First-principles data

Crystal & Space group & Theory & Result \\
\hline
rhombohedral Mn3Cd2O8 & R-3m & GGA-PBEsol & maximum magnetic moment on an individual atom 2.42 μ_B; magnetization 0.00 T; energy advantage of parallel spin alignment over the best alternative arrangement -2 meV per magnetic atom \\
thiospinel CoNi2S4 & - & r²SCAN & maximum magnetic moment on an individual atom 1.89 μ_B; magnetization 0.08 T; absolute spin polarisation at the Fermi level 52 % \\